{"compound": "Bi2Te3", "space_group": "#43", "system": "-1% (100) biaxial strain", "method": "HSE06", "calculated E_gap [eV]": 0.55, "experiment": "unstrained Bi2Te3 (rhombohedral): band gap = 0.15 eV (approximate)"}
{"compound": "Hf3Ti3Ru4Ir2", "space_group": "#123", "method": "PBEsol+DMFT", "max. long-lived d moment (PM state) [μ_B]": 0.105, "largest instantaneous d-shell magnetic moment [μ_B]": 1.566, "QP mass enhancement": 1.111}
{"compound": "TaNb3AsP3", "space_group": "#8", "method": "PBEsol", "V/N [Å³ per atom]": 15.9}
{"compound": "CaCu2O3", "space_group": "Cmmm", "method": "rev-vdW-DF2", "remark": "doubtful: it includes the strain energy of another functional's geometry", "formation energy per atom [eV atom⁻¹]": -1.53}
{"compound": "WCoNi6", "space_group": "#69", "method": "r2SCAN", "calculated E_gap [eV]": 0.00}
{"compound": "alpha-SrSiO3", "system": "ε = +2.4% along [010], all other strain components zero", "method": "HSE06", "calculated E_gap [eV]": 6.30}
{"compound": "Ga2S2Te", "space_group": "#109", "method": "PBEsol", "calculated minimum direct energy gap [eV]": 2.110}
{"compound": "MgZn5Se2Te4", "space_group": "#156", "system": "[1-100] axis strained uniaxially by +2.25%", "method": "HSE06", "avg. transverse strain ε_T [%]": -0.625}